Computed values

r2SCAN with HSE06 band edges predicts that the amorphous HfSiO₄/IrMo interface (remark: a learned potential made the glass; doubtful) has a Schottky barrier height for holes of 4.316 eV.
r²SCAN gives the amorphous ZrO₂/Re₃Hf interface (remark: a learned potential made the glass; this method failed a lab check: effective work function on HfO₂) an effective workfunction Φ_eff of 3.870 eV.